DFT results

Within HSE06+D3, Re2O7 (P2_12_12_1) (remark: D3 may have made this false) is found to have a computed band gap of 4.35 eV.